PBEsol ΔSCF on r2SCAN+rVV10 geometries run on adsorbate-free Cu(111), surface Cu atom (bonded to 9 Cu, and to Cl of the adsorbate; level with the adsorbate-free surface's top heavy atom; one of 6 alike) beside intact adsorbed MoOCl4, coverage 1.14 per nm² (remark: its lab check passed, but had no case like this; at best metastable, as a reacted form is lower) finished: Fermi-referenced Cu 2p3/2 XPS binding energy calibrated to a single measured peak = 932.64 eV, XPS chemical shift of Cu 2p3/2 from the substrate component = -0.17 eV